First-principles data

Task: estimate the r²SCAN+rVV10 result for the (110) surface plane of Fe-Co-Al compound FeCo3Al2 (P4/mmm).
Answer: workfunction 4.98 eV

Q: What does r²SCAN give for the (0001) surface of Zr6ON (P-31c)?
A: The workfunction is 4.08 eV.